Calculated properties

[r2SCAN+rVV10] tetragonal AgIn2PSe2 (I-4m2, tetragonal): isochoric heat capacity (50 K) = 60.6 J/(mol K), isochoric heat capacity (100 K) = 101.4 J/(mol K), isochoric heat capacity (200 K) = 132.0 J/(mol K), isochoric heat capacity (298 K) = 141.0 J/(mol K), isochoric heat capacity (600 K) = 147.6 J/(mol K), isochoric heat capacity (1000 K) = 148.8 J/(mol K)